DFT results

K2Li2TiSe4 (C222) / SCAN+rVV10 / formation energy per atom -1.44 eV atom⁻¹
Mg3Ni5PdSb3 (Imm2) / r2SCAN / formation energy per atom -0.25 eV atom⁻¹
WTaS4 (P-6m2) / rVV10 / formation energy per atom -1.01 eV atom⁻¹
InAlCdGeSbAs3 (P1) / PET-OMat-S (machine-learned potential) / formation energy per atom -0.16 eV atom⁻¹
SnAg2MgS4 (I-42m) / r2SCAN+D3(BJ) / formation energy per atom -0.71 eV atom⁻¹
V2WC2 (R-3m) / optB86b-vdW / formation energy per atom -0.29 eV atom⁻¹
Ru2BaO6 (P-31m) / r2SCAN / formation energy per atom -1.59 eV atom⁻¹
ZnCdCaTe2Se (C2) / r2SCAN / formation energy per atom -0.95 eV atom⁻¹
Y4AsBiSb2 (Cmmm) / PET-MAD-S 1.6 (machine-learned potential) / formation energy per atom -1.42 eV atom⁻¹
Sc2AsTe (R3m) / PBEsol / formation energy per atom -1.34 eV atom⁻¹
PdSr2 (I4/mcm) / SCAN / formation energy per atom -0.44 eV atom⁻¹
L10 IrV (P4/mmm) / RPA@r2SCAN / formation energy per atom -0.53 eV atom⁻¹